First-principles data

Formula, Case, Theory, Remark, Result
organosilica glass (SiCOH) with Si:CH3 = 3:2 (model composition Si₂₇C₁₈O₄₅H₅₄), "reaction Si-CH3 + H2 → Si-H + CH4 of one molecule with one Si-CH3 bond, at one 1.83 Å bond picked as typical, with the attacked Si bonded to 3 O and 1 C, and the leaving C to 3 H and 1 Si at angles of 109°, 110° and 113° to the bond", r2SCAN+rVV10, the glass is a bond-switching model; other bonds change too, ZPE of the transition state minus that of the free gas and the empty glass 0.14 eV
the gas-phase ion-pair formation e⁻ + SiCl2(C2H4) → SiCl(C2H4)⁺ (rearranged) + Cl⁻ + e⁻, -, PBE0-D3(BJ)//ωB97X-D3(BJ), not checked against measurements, thermochemical threshold Eth(0 K) 8.37 eV